Computed values

Compound, System, Functional, Remark, Arrhenius E_a of the reaction from the adsorbed state at 250 °C [eV], Decadic logarithm of the rate coefficient in s⁻¹ for reaction out of the adsorbed state at 250 °C, Base-10 logarithm of the reverse rate coefficient in s⁻¹ at 250 °C, log10 of the reactive sticking coefficient at 250 °C
amorphous TiO2 with 4.1 OH per nm², "reaction O-H* + MoF6 → O-MoF5* + HF (with that O pulled off the surface in the product's settled form), 1.46 nm² cell, gas at 10 Pa", transition-state theory on ωB97M-V//r2SCAN+rVV10, r2SCAN+rVV10 missed its lab check on sticking probabilities; a higher saddle may lie on the way; an unconfirmed saddle; one patch of a glass that a learned potential made; with estimated vibrations, 0.57, 8.7, 10.9, -1.4